Q: What does r2SCAN give for Zr₂Zn₃Sn [Fmmm]?
A: The unscreened Drude plasma frequency ħω_p is 2.98 eV, the smallest eigenvalue of the unscreened plasma frequency tensor is 2.15 eV, the first (lowest) plasmon energy is 15.43 eV, the solar absorptance αs (opaque) is 49 %, the T_vis of a 10 nm film is 28 % and the hyperbolic bandwidth is 0.00 eV.